diamond cubic silicon, nearest-neighbor C_i–As_Si pair, charge 0, spin 1/2, about Cs symmetry, nucleus: Si with 4 Si at 2.35 to 2.36 Å, 3.32 Å from the atom with the most spin, mean of 2 alike by PBEsol on HSE06 geometries (remark: sensitive to the k-mesh; the isotropic part lacks core polarization) => isotropic part of the ²⁹Si hyperfine tensor -21.6 MHz, anisotropic part b of the silicon-29 hyperfine interaction (where A∥ = a + 2b) -4.02 MHz
the reaction SiOC(CH3)(CHC(CH3)(O))* → acac* + Si* on Ni/Si-terminated NiSi(111), acac: acetylacetonate by harmonic transition-state theory on r2SCAN+rVV10//rev-vdW-DF2 (remark: the same calculation in rev-vdW-DF2 missed its lab check on barriers; the surface itself rearranges; the barrier may be too low, as DFT didn't follow the whole path) => lg(k_fwd/s⁻¹) at 200 °C 8.5, lg(k_fwd/s⁻¹) at 300 °C 9.2, lg(k_fwd/s⁻¹) at 400 °C 9.7, log10 of the reverse rate coefficient in s⁻¹ per surface site at 300 °C, for unit coverages of the reacting species 2.8